Computed values

amorphous InGaZnO4 (cooled at 3 K/ps), O atom (bonded to 2 In and 1 Zn; 2.50 Å from the defect) at an O vacancy (charge 0; the missing O was bonded to 2 In, 1 Ga and 1 Zn; nearest metals Ga at 1.5 Å, Zn at 1.8 Å, In at 2.0 Å, In at 2.5 Å and Zn at 3.3 Å) by HSE06 on r2SCAN geometries (remark: such values missed their lab check; a learned potential made the glass) -> ¹⁷O quadrupole coupling constant (C_Q) 6.11 MHz